Computed values

A Br atom (bonded to Si, and to Ti of the surface; one of 4 alike) of intact adsorbed SiBr4 on bare TiN(100) (coverage 0.86 per nm²) was studied in r2SCAN on r2SCAN+rVV10 geometries (remark: partly dissociated, with a bond stretched by over 18%; at best metastable, as a reacted form is lower), where its Bader effective charge of bromine in the ground state equals -0.60 e, its Bader charge of Br with the core hole (hole charge included) equals -0.01 e and its extra electrons in the adsorbate's Bader volumes with the core hole relative to the ground state (overestimate of charge transfer) equals 0.60. Br hopping between interstitial positions in Al₂Pt (space group Fm3̄m) (at rest Br takes a site of Pt and pushes that atom out, at the highest saddle for diffusion in three dimensions, Br next to 6 Al and 2 Pt, host Al displaced off the lattice sites) was studied in r2SCAN, where its QTAIM atomic charge q(Br) equals -0.72 e and its Br Bader volume equals 21.9 Å^3. Within r2SCAN, bromine trapped by the tantalum vacancy in TaC (space group Fm3̄m) (Br next to 5 Ta and 9 C, host C displaced off the lattice sites) is found to have a QTAIM atomic charge q(Br) of -0.68 e and a Br Bader volume of 17.4 Å^3. Br migration by the interstitial mechanism in TiSi (space group Pnma) (at rest Br takes a site of Si and pushes that atom out, at the highest saddle for diffusion along [010], Br next to 2 Si and 4 Ti, host Ti displaced off the lattice sites) was studied in r2SCAN, where its QTAIM atomic charge q(Br) equals -1.04 e and its Br Bader volume equals 18.4 Å^3.